1. Si dangling bond with mixed Ge/O/Si backbonding near the interface of a HfO2/SiO2 stack on Si0.75Ge0.25(001) pseudomorphic to Si, 0.6 Å into the Si0.75Ge0.25 from interface 1, the upper (001) face of Si0.75Ge0.25 against SiO2, total charge 0, reaction: Si-H + H2O → Si-OH + H2: r2SCAN (remark: one path at one site in one model; not checked against measurements) forward reaction barrier 3.35 eV